Calculated properties

compound, symmetry, case, method, result, measured
cubic calcium fluoride, -, -, PBE, calculated density 3.103 g cm⁻³; average nearest-neighbor distance 2.385 Å; lattice parameter along the a axis 5.508 Å; mean distance d_avg of the 8 nearest atoms from the Ca site 2.385 Å, "density 3.18 g/cm³ (natural), a = 5.463 Å (fluorite)"
gallium selenide, Fm-3m, -, PBE+D3(BJ), calculated density 6.089 g cm⁻³; average nearest-neighbor distance 2.727 Å; lattice parameter along the a axis 5.454 Å; shortest Ga–X distance (X any atom) 2.727 Å, GaSe (phase not stated): density 5.03 g/cm³ (298 K)
Na2TaNbO6, Fm-3m, at p = 12 GPa, r2SCAN, calculated density 5.910 g cm⁻³; average nearest-neighbor distance 2.099 Å, -
Y3InN4, Pmmm, -, PBEsol, calculated density 6.531 g cm⁻³; average nearest-neighbor distance 2.392 Å; lattice parameter along the a axis 3.413 Å; lattice parameter b 4.832 Å; length of lattice vector c 6.746 Å; mean distance d_avg of the 6 nearest atoms from the Y site 2.404 Å, -
SiNbCN, R3m, -, PBEsol, calculated density 6.519 g cm⁻³; average nearest-neighbor distance 2.041 Å; lattice parameter along the a axis 2.874 Å; length of lattice vector c 15.70 Å; mean distance d_avg of the 6 nearest atoms from the Si site 1.986 Å, -
Sn4C3Ge, P3m1, -, rVV10, calculated density 6.145 g cm⁻³; average nearest-neighbor distance 2.284 Å; lattice parameter along the a axis 3.761 Å; length of lattice vector c 12.87 Å; average distance from the Sn site to its first coordination shell 2.268 Å, -
titanium aluminide, Pmm2, -, PBE, calculated density 3.759 g cm⁻³; average nearest-neighbor distance 2.808 Å; lattice parameter along the a axis 2.902 Å; lattice parameter b 3.813 Å; length of lattice vector c 8.965 Å, TiAl (P4/mmm): density 3.9 g/cm³
CoFe3, P4/mmm, -, PBEsol, calculated density 8.530 g cm⁻³; average nearest-neighbor distance 2.427 Å; lattice parameter along the a axis 2.803 Å; length of lattice vector c 5.613 Å; mean distance d_avg of the 8 nearest atoms from the Co site 2.425 Å, -
Li2TaVO6, R3, -, PBE, calculated density 5.506 g cm⁻³; average nearest-neighbor distance 1.865 Å; lattice parameter along the a axis 5.104 Å; length of lattice vector c 13.70 Å; mean distance d_avg of the 6 nearest atoms from the V site 1.928 Å, -
YAl2N3, P-3m1, -, PBE, calculated density 4.867 g cm⁻³; average nearest-neighbor distance 2.154 Å; lattice parameter along the a axis 3.105 Å; length of lattice vector c 7.554 Å; mean distance d_avg of the 6 nearest atoms from the Al site 2.126 Å, -
MgZnSe2, Pmn21, -, PBEsol, calculated density 4.239 g cm⁻³; average nearest-neighbor distance 2.474 Å; lattice parameter along the a axis 4.082 Å; lattice parameter b 7.146 Å; length of lattice vector c 6.651 Å; mean distance d_avg of the 4 nearest atoms from the Se site 2.509 Å, -
gamma-Si3N4, Fd-3m, -, PBE, calculated density 3.946 g cm⁻³; average nearest-neighbor distance 1.816 Å; lattice parameter along the a axis 7.788 Å; average distance from the Si site to its first coordination shell 1.865 Å, "density 3.93 g/cm³ (γ, structural data), a = 7.8 Å (γ, powder, X-ray diffraction)"
hafnium silicate, P-4m2, -, PBE, calculated density 7.181 g cm⁻³; average nearest-neighbor distance 1.893 Å; lattice parameter along the a axis 3.346 Å; length of lattice vector c 5.590 Å; mean distance d_avg of the 4 nearest atoms from the Si site 1.829 Å, "HfSiO4 (hafnon, zircon type, I41/amd): density 7 g/cm³"
cobalt monophosphide, P63/mmc, -, r2SCAN, calculated density 6.372 g cm⁻³; average nearest-neighbor distance 2.279 Å; lattice parameter along the a axis 3.345 Å; length of lattice vector c 4.835 Å; mean distance d_avg of the 6 nearest atoms from the P site 2.279 Å, "CoP (MnP type, Pnma): density 6.24 g/cm³"
InGa3B4O12, R32, -, PBE, calculated density 4.750 g cm⁻³; average nearest-neighbor distance 1.516 Å; lattice parameter along the a axis 9.521 Å; length of lattice vector c 7.470 Å; mean distance d_avg of the 6 nearest atoms from the In site 2.305 Å, -
rock-salt NaBr, Fm-3m, -, r2SCAN, calculated density 3.265 g cm⁻³; average nearest-neighbor distance 2.969 Å; lattice parameter along the a axis 5.937 Å; mean distance d_avg of the 6 nearest atoms from the Br site 2.969 Å, "density 3.2 g/cm³ (cubic, 298 K), a = 5.96 Å (rock-salt (B1), 298 K)"